Computed values

Ru interstitial in a-W64B20N16, starting positions at the largest voids, after relaxation, mean over sites; DFT (r2SCAN) (remark: a learned potential made the glass); Ru Bader charge at the local minimum: -0.29 e; VB(Ru), relaxed site: 14.7 Å^3; μ(Ru) at the equilibrium site: 0.0 μB; first-neighbour distance of the Ru atom at its local energy minimum: 2.07 Å
monoclinic Ga2O3 (C2/m, No. 12), β-Ga₂O₃ prototype, setting b < c < a, β = 104°, shear in the (100)[011] slip system, other σij = 0; DFT (r2SCAN); ΔV/V0 at shear strain γ = 1.4%: 0.0 %; ΔV/V0 at shear strain γ = 3.5%: -0.1 %; ΔV/V0 at shear strain γ = 7%: -0.2 %; ΔV/V0 at shear strain γ = 10.5%: -0.3 %; ΔV/V0 at shear strain γ = 14%: -0.4 %; ΔV/V0 at shear strain γ = 17.5%: -0.4 %
the reaction N2H4* + Br* → NH2NH* + HBr* on Mo(110) precovered with 5.3 Br per nm², 1.12 nm² cell; rev-vdW-DF2 (remark: the layer rearranges into a higher form than its reference, and a lower one may exist); nitrogen-hydrogen distance in the activated complex (bond being broken): 2.20 Å; dTS(H-Br), forming bond: 1.48 Å; magnitude of the TS imaginary frequency with the slab atoms held fixed: 289 cm⁻¹; net charge on the adsorbate at the saddle point (Bader partitioning): -0.41 e; ΔZPE‡ (forward): -0.18 eV
N2H4 on Ta-ended bare θ-TaN(0001), coverage 1.12 per nm², reacted: split into 2 × NH2 (on Ta), 1 N-N bond opened; RPBE (remark: the same calculation in r2SCAN+rVV10 missed its lab check; the surface is metastable, as it has a lower form; other products may be lower); adsorption energy of the reacted state relative to the gas-phase molecule (negative if exothermic): -4.51 eV